| Formula | System | Theory | Remark | Nearest Cu neighbor distance of the Al solute [Å] | Nearest Ta neighbor distance of the Al solute [Å] | Voronoi volume VV of solute Al [Å^3] |
|---|---|---|---|---|---|---|
| aluminum at the coincidence-lattice interface of copper (111) with the tantalum-terminated (0001) face of WC-type TaN | optimal segregation site, A = 0.66 nm² per solute, coincidence lattice of 4:3 surface meshes, azimuthal rotation 30°, TaN strained by -0.6% and -0.6% | DFT-r2SCAN | an idealized interface, with no sites tried inside the TaN | 2.37 | 2.86 | 12.5 |